amorphous InGaZnO4 generated with a cooling rate of 270 K/ps, Ga atom (with a share of the trapped electrons; neighbours O at 1.86, 1.87 and 1.90 Å; nearest metal Ga at 2.37 Å; 4.18 Å from the defect) at interstitial H (charge -1; as a hydroxyl; nearest metals Ga at 2.3 Å, Ga at 2.6 Å, In at 2.9 Å, Ga at 2.9 Å and Zn at 3.0 Å) / HSE06 ΔSCF on r2SCAN geometries (remark: not checked against measurements; a learned potential made the glass; metals trap two of the electrons, and in HSE06 such forms are almost never as stable as charge +1; includes a lasting rearrangement of the glass; without the cell's charged background, about 0.2 eV higher per unit of positive charge) / Ga 2p core-level binding energy shift relative to the Ga average in the defect-free film: -0.49 eV